Crystal & System & Method & Remark & Result \\
\hline
Ir(CH2CHCH2)(CO)3* dissociation to Ir(CH2CHCH2)(CO)2* + CO* on CO-precovered Ir(111) (5.6 CO nm⁻²) & 1.61 nm² cell & r²SCAN+rVV10//rev-vdW-DF2 & the same calculation in rev-vdW-DF2 missed its lab check on clean surfaces' barriers; a bond is so stretched that an adsorbate may be little more than its pieces; a ligand is bound by another atom than usual; an adsorbed state may be short-lived; the barrier may be far too high, as the path may not begin at the reactant's lowest pose & intrinsic activation energy of the surface step, from the adsorbed reactant 0.85 eV \\
the reaction CH3OH* → CH2OH* + H* on Mo(321) precovered with 7.2 Cl per nm² & 1.11 nm² cell & RPBE//rev-vdW-DF2 & - & intrinsic activation energy of the surface step, from the adsorbed reactant 1.46 eV; reverse activation energy relative to the separately adsorbed products 1.03 eV; transition-state energy relative to the gas-phase reactant 1.34 eV; transition-state energy relative to that on the clean surface, both referenced to the gas phase 0.96 eV \\
decomposition of CH3CH(CH3)OH* to CH3CH(CH2)OH* + H* over Rh(111) in the presence of coadsorbed cyclopentadienyl (Cp) at 1.9 nm⁻² & 1.57 nm² cell & optB88-vdW//rev-vdW-DF2 & the same calculation in rev-vdW-DF2 missed its lab check on clean surfaces' barriers & intrinsic activation energy of the surface step, from the adsorbed reactant 0.82 eV \\
Al(N(CH3)2)3* → Al(N(CH3)2)2* + N(CH3)2* over NiAl(110), Al/Ni-terminated, at 3.0 preadsorbed CH2CHCH2 per nm² & 1.64 nm² cell & optB88-vdW//rev-vdW-DF2 & the same calculation in rev-vdW-DF2 missed its lab check on clean surfaces' barriers; the layer rearranges into a higher form than its reference, and a lower one may exist & intrinsic activation energy of the surface step, from the adsorbed reactant 1.00 eV; transition-state energy relative to the gas-phase reactant -1.29 eV; transition-state energy relative to that on the clean surface, both referenced to the gas phase 0.69 eV \\
the reaction Ru(C6H6)(chd)* → Ru(C6H6)* + chd* on Ru(0001) precovered with 7.5 CO per nm² & 1.59 nm² cell, chd: 1,3-cyclohexadiene & RPBE//rev-vdW-DF2 & the barrier may be too high, as the path starts above the reactants' lowest state; the path may rise further; only an estimate, as no saddle converged; the reactant is unbound in this method, so this means little & intrinsic activation energy of the surface step, from the adsorbed reactant 2.78 eV \\
Al(C2H5)2F* → Al(C2H5)F* + C2H5* on Al/Ru-terminated RuAl(110) & - & r²SCAN+rVV10//rev-vdW-DF2 & the same calculation in rev-vdW-DF2 missed its lab check; the slab's lower magnetic state isn't used & intrinsic activation energy of the surface step, from the adsorbed reactant 0.11 eV; transition-state energy relative to the gas-phase reactant -2.25 eV \\